Calculated properties

BaSnSiSe4 (space group P21/m), (100) slab, outermost layer 2 Se, subsurface Si, from the bulk band edges by HSE06 => electron affinity (EA) 3.20 eV
NiPtF6 (space group R-3), (01-12) surface, ending in half a plane of F over 2 F and NiPt, from the bulk band edges by r²SCAN+U => electron affinity (EA) 6.21 eV